Simulation summary

Within r2SCAN with HSE06 band edges, the Li(Ca) defect in double perovskite NaCa2IO6 (remark: further charges may be stable) is found to have a ZPL (e⁻ capture at q = 0) of 3.29 eV, a Franck–Condon relaxation energy on electron trapping by the 0 charge state of 1.38 eV, a ⟨ħω⟩ (e⁻ capture, initial q = 0) of 56 meV, a lower bound on the Huang–Rhys factor S for electron capture in charge state 0 of 24.8, a classical energy barrier to non-radiative electron capture by the defect in charge state 0 of 0.66 eV and an Eem (radiative e⁻ capture, initial charge 0) of 1.90 eV.
Within r2SCAN with HSE06 band edges, F on O's site in RbSn2(PO4)3 in R-3 (site 18f at 0.03 0.83 0.1) is found to have a ZPL for capture of a valence-band hole (initial charge state 0) of 4.53 eV, a reorganization energy for hole capture by the q = 0 defect of 1.72 eV, a mean phonon energy ħω for hole capture at q = 0 of 75 meV, a classical barrier ΔEb for non-radiative hole capture in the 0 charge state of 1.15 eV, an emission maximum assuming radiative hole capture by a center of charge 0 of 2.81 eV and an emission linewidth at 300 K for hole capture by the 0 charge state of 0.89 eV.
Within r2SCAN+rVV10 with HSE06 band edges, the F(Se) defect in HgGa4As4Se in R3m is found to have a ZPL (e⁻ capture at q = 0) of 0.77 eV, a Franck–Condon relaxation energy on electron trapping by the 0 charge state of 0.23 eV, a ⟨ħω⟩ (e⁻ capture, initial q = 0) of 22 meV, a lower bound on the Huang–Rhys factor S for electron capture in charge state 0 of 10.5, a classical energy barrier to non-radiative electron capture by the defect in charge state 0 of 0.31 eV and an Eem (radiative e⁻ capture, initial charge 0) of 0.54 eV.
Within r2SCAN with HSE06 band edges, the H(i) defect in ordered BeSn0.5Ge0.5As2 in I-4 is found to have a ZPL (e⁻ capture at q = 0) of 0.88 eV, a Franck–Condon relaxation energy on electron trapping by the 0 charge state of 0.29 eV, a ⟨ħω⟩ (e⁻ capture, initial q = 0) of 84 meV, a classical energy barrier to non-radiative electron capture by the defect in charge state 0 of 0.29 eV, an Eem (radiative e⁻ capture, initial charge 0) of 0.58 eV and a FWHM at 300 K of the luminescence from electron capture by a centre of charge 0 of 0.38 eV.